Computed values

LDA run on Pca2₁ ZrO2 with 6.25% Gd on cation sites, compensated by vacancies on 1.56% of O sites, ε_xx = ε_yy = 0% referred to the polar phase's (111) plane, this phase's own lowest-energy orientation, one SQS realization, Zr30Gd2O63 (remark: not checked against measurements) finished: shortest cell edge in the pseudocubic setting = 5.049 Å, middle pseudocubic lattice parameter = 5.078 Å, longest pseudocubic lattice parameter = 5.212 Å
r²SCAN on r²SCAN+rVV10 geometries run on Si(100)-(2×1) with the dangling bond of every dimer atom saturated by one H, Ta atom (bonded to 5 F and H) of intact adsorbed TaF5, adsorbed at an areal density of 0.85/nm² (remark: less sure, as electrons probably drifted into a level that the hole pulls down) finished: Ta Bader charge (core-hole state, incl. hole charge) = 2.98 e, ΔN_Bader of the adsorbate (core-hole state minus ground state, overestimates charge transfer) = 0.30